Calculated properties

We ran r2SCAN+rVV10 on an unsupported (011) nanosheet comprising 8 cationic layers of m-Hf0.5Zr0.5O2 (P21/c) (Hf and Zr on alternating planes, each surface covered with 3 HF per 38 Å² cell) (remark: not checked against measurements; sensitive to the arrangement of H) and found that its mean bond length of OH bound to 3 cations (at the face with the higher vacuum level) is 2.27 Å, its mean Bader charge of OH bound to 3 cations (at the face with the higher vacuum level) is -0.68 e, its mean bond length of H2O bound to 1 cation (at the face with the higher vacuum level) is 2.31 Å and its mean Bader charge of H2O bound to 1 cation (at the face with the higher vacuum level) is 0.05 e.